Computed values

| crystal | symmetry | case | functional | remark | result |
|---|---|---|---|---|---|
| gaseous CoHCl2⁻ | - | quartet, anion of: dichlorohydridocobalt | ωB97X-D3(BJ) | - | harmonic wavenumber (mode 1 of 6 in ascending order) 95 cm-1; harmonic wavenumber (mode 2 of 6 in ascending order) 299 cm-1; harmonic wavenumber (mode 3 of 6 in ascending order) 320 cm-1; harmonic wavenumber (mode 4 of 6 in ascending order) 341 cm-1; harmonic wavenumber (mode 5 of 6 in ascending order) 460 cm-1; harmonic wavenumber (mode 6 of 6 in ascending order) 1614 cm-1 |
| adsorbate-free Al (111) facet | - | Si atom (in C2H6Si; bonded to 2 C, and to 2 Al of the surface) of the adsorbed product of the step SiMe3* → SiMe2* + Me* (earlier: SiMe3(NMe2) dissociates at its bond to NMe2), areal coverage of 0.91 per square nanometer | r²SCAN on r²SCAN+rVV10 geometries | the product may have lower forms | Bader charge of Si (ground state) 0.27 e; Bader charge of Si (with the core hole, counting its charge) -0.20 e; adsorbate's gain of Bader electrons with the core hole (which overstates the charge transfer) 0.81 |
| rock salt indium monotelluride | - | crystal structure from r2SCAN | r²SCAN with spin–orbit coupling + Boltzmann transport with a constant relaxation time | the same calculation in r2SCAN missed its lab check on Hall coefficients for a constant mean free path; without dispersion, so weakly bound layers or chains may lie too far apart | ordinary weak-field Hall coefficient at 295 K (negative if electron-like) -3.80 ×10⁻¹⁰ m³/C |
| an isolated pair of neutral Au and Bi atoms | - | lowest electronic state found | scalar-relativistic r²SCAN | - | highest occupied orbital energy (1.6 Å apart) -5.30 eV; highest occupied orbital energy (1.8 Å apart) -5.10 eV; highest occupied orbital energy (2 Å apart) -5.06 eV; highest occupied orbital energy (2.2 Å apart) -5.11 eV; highest occupied orbital energy (2.4 Å apart) -5.21 eV |
| 3.0×10²¹ cm⁻³ Al-doped SiC (polytype 4H, P63mc, Si-site dopant fraction 6.25%) | - | dopants: neutral and periodic, site: hexagonal, neighbors: 4 C, lattice: undoped r2SCAN, site symmetry: 3m, SOC: off | LAK on r²SCAN geometries | not checked against measurements; another form is close in energy, and other methods may prefer it | dopant scattering potential for holes (rms matrix element times cell volume, between states 1.18 Å⁻¹ apart and 0.60 eV from the band edge) 70 eV Å³ |
| amorphous In-Ga-Zn oxide (In:Ga:Zn = 1:2:1) | - | O atom (bonded to 1 In, 2 Ga and 1 Zn; to 2 Ga and 1 Zn without the defect; 3.51 Å from the defect) at an O vacancy (charge 0; the missing O was bonded to 3 Ga; nearest metals Ga at 1.6 Å, Ga at 1.8 Å, Ga at 2.4 Å, Zn at 2.7 Å and Ga at 3.5 Å) | r²SCAN | such values missed their lab check; a learned potential made the glass | quadrupole coupling C_Q of ¹⁷O 1.41 MHz; field-gradient asymmetry η 0.37 |
| the reaction CH3C* → CH3* + C* on Ir(211) | - | - | rev-vdW-DF2 | - | C-C distance in the transition state (breaking bond) 2.02 Å; magnitude of the transition state's imaginary frequency (rigid slab) 462 cm-1; net Bader charge on the adsorbate in the transition state -0.39 e; zero-point correction to the forward barrier -0.08 eV |
| bare, unpassivated (110) NiAl | - | surface Al atom (bonded to 6 Ni and 3 Al, and to F and C of the adsorbate; 0.1 Å above the adsorbate-free surface's top heavy atom) beside reacted hexafluorobutadiene (split into 2 × F (on Al) and C4F4 (on Al and Ni)), areal coverage of 1.08 per square nanometer | r²SCAN ΔSCF on r²SCAN+rVV10 geometries | its lab check passed, but had no case like this; its calibration, in a metal, may not carry over; other products may be lower | core-level Al 2p3/2 binding energy (from the Fermi level, calibrated to one measured line) 73.39 eV |
| bare Cu(111) | - | reaction [C4H9S]* + MoO2Cl2 → Cl* + [C4H9S]MoO2Cl at a full inhibitor layer of butanethiol (bound by BuSH → C4H9S* + ½ H2; 6.1 per nm²), 1.48 nm² cell | rev-vdW-DF2//r²SCAN+rVV10 | not checked against measurements | reaction energy (from the separated reactants to the separated products) 0.65 eV |
| CCHCHCHC(ads) → CHCHC(ads) + CHC(ads) on γ-TiAl(110) with Al termination | - | - | r²SCAN+rVV10//rev-vdW-DF2 | not checked against measurements; the slab's lower magnetic state isn't used | reaction energy (each species adsorbed separately) 0.40 eV |
| hydrolysis of the Si–Cl bond of SiCl(OH)2-Cl in water | - | 3 additional explicit water molecules, pure water, associative mechanism | PBE0-D3(BJ)/SMD//B3LYP-D4 | this method missed its lab check; the change with temperature is unreliable | log10 of the Eyring rate per bond in s⁻¹ (80 °C, in pure water) 5.6; log10 of the Eyring rate per bond in s⁻¹ (160 °C, in pure water) 5.5 |
| *MoCl5 → *MoCl4 + *Cl on Mo(110) predosed with chlorine to 8.0 atoms nm⁻² | - | 1.12 nm² surface supercell | RPBE//rev-vdW-DF2 | this method puts whole depositions too far uphill; the layer rearranges into a higher form than its reference, and a lower one may exist; an adsorbed state may be short-lived | reaction energy (each species adsorbed separately) 1.48 eV |
| Al(CH3CH(CH2)CH3)3I* → Al(CH3CH(CH2)CH3)2I* + CH3CH(CH2)CH3* on the Al-terminated Al3Ta(110) surface | - | - | RPBE//rev-vdW-DF2 | only an estimate, as no saddle converged | activation barrier from the adsorbed reactant 0.71 eV |
| bare (0001) face of ruthenium | - | reaction Hf(NMe2)4 → C8H23HfN4* + H* (by C-H scission; Hf(NMe2)4 = tetrakis(dimethylamido)hafnium) at a full inhibitor layer of hexafluoroacetylacetone (enol) (bound by Hhfac → C5HO2F6* + ½ H2; 2.5 per nm²), in-plane cell area 1.57 nm², pressure of the gas 10 Pa | transition-state theory on r²SCAN+rVV10 | not checked against measurements; the inhibitors move aside, over an unknown barrier; with estimated vibrations | Arrhenius activation energy of the reaction from the adsorbed state (250 °C) 0.63 eV; log10 of the prefactor of the reaction from the adsorbed state in s⁻¹ (250 °C) 8.6; log10 of the rate constant of the reaction from the adsorbed state in s⁻¹ (250 °C) 2.5; log10 of the reaction probability per collision (250 °C) -9.3 |
| aqueous conversion of [Cd(C3H2O4)(H2O)6] (distorted capped trigonal prismatic, singlet, ligand bound by 1 carboxyl O) to [Cd(C3H2O4)(H2O)5] (octahedral, singlet, ligand bound by 1 carboxyl O) | - | balanced by liquid water; ligand, in any protonation state: malonate | ωB97M-V/SMD//B3LYP-D4 with no outer waters | not checked against measurements | standard Gibbs energy change at 25 °C -8.3 kJ/mol |
| the gas-phase reaction ZnMe2(SMe2) → ZnMe2 + Me2S | - | - | CCSD(T)//PBE0-D3(BJ) | not checked against measurements | bond dissociation enthalpy at 298 K 24.3 kJ/mol |
| clean (001) surface of C54-TiSi2 | - | HfCl4 adsorbed on a full inhibitor layer of pyridine (bound by pyridine → C5H4N* + H*; 3.8 per nm²), less one molecule per cell,, in-plane cell area 1.57 nm², pressure of the gas 10 Pa | transition-state theory on optB88-vdW//r²SCAN+rVV10 | not checked against measurements; the slab has a lower form; with estimated vibrations | log10 of the equilibrium fractional coverage by the intact molecule, ignoring reactions (250 °C) -4.7 |
| electron-induced loss of a singly charged fluorine cation from gas-phase ZnFI leaving neutral ZnI and 2 free electrons | - | - | CCSD(T)//ωB97X-D3(BJ) | not checked against measurements | thermochemical threshold energy at 0 K 22.53 eV |
| 2H-molybdenum disulfide | P63/mmc | complex of a Ta dopant on a Mo site and a N dopant on a S site (Ta(Mo)–N(S)), 2H polytype, at the measured lattice, charge 0, Cs symmetry, local vibrational mode: the 3rd highest of 4 | HSE | - | harmonic wavenumber 534 cm-1 |
| pair of neutral Cs and La atoms in vacuum | - | head-on approach along the lowest potential curve found, at the stated c.m. energy | scalar-relativistic CCSD(T) | not checked against measurements; less sure, as one determinant describes the pair poorly | distance of closest approach (at 1 eV) 2.664 Å |
| the aqueous equilibrium [WO2F3(H2O)]⁻ + HF ⇌ [WOF4(OH)]⁻ + H2O | - | - | ωB97M-V/SMD//B3LYP-D4 with 12 explicit outer waters plus a DLPNO-CCSD(T) correction found without them | not checked against measurements, and ωB97M-V/SMD's mean absolute error on binding constants is 1.8 log units | log10 of the equilibrium constant at 25 °C -5.5 |
| unsupported 5-cation-layer HfO2 (101) slab cleaved from the tetragonal P42/nmc phase | - | hkl in the 3.6 × 3.6 × 5.2 Å cell setting, 3 NH3/45 Å² adsorbed on each face | one-shot HSE06 on r²SCAN+rVV10 orbitals and geometries | not checked against measurements | energy of the crystal that it was cut from relative to the bulk monoclinic (P21/c) phase 155.5 meV per cation |
| 1.3×10²¹ cm⁻³ P-doped SiC (polytype 4H, P63mc, C-site dopant fraction 2.78%) | - | dopants: neutral and periodic, site: hexagonal, neighbors: 4 Si, lattice: undoped r2SCAN, site symmetry: 3m, SOC: off | HSE06 on r²SCAN geometries | not checked against measurements; another form is close in energy, and other methods may prefer it | number of free electrons per dopant 1 |
| a-SiBCN (8 at.% H, Si28B24N54C8H10 supercell) | - | reaction Si-C + H2O → Si-OH + H-C of one molecule with one Si-C bond, for one 1.82 Å bond between the attacked Si (bound to 3 N, 1 C) and the leaving C (bound to 1 B, 2 Si, at 106° and 133° to the bond), selected for a low-energy transition state | rev-vdW-DF2 on r²SCAN+rVV10 geometries | the same calculation in r2SCAN+rVV10 missed its lab check on reaction energies; the glass is a bond-switching model; other bonds change too; this glass's gap and easiest reactions may be those of defects; the attacked bond doesn't fully break; counted from a lower form of the glass | reaction energy (from the free gas and the empty glass, negative if favourable) -0.81 eV |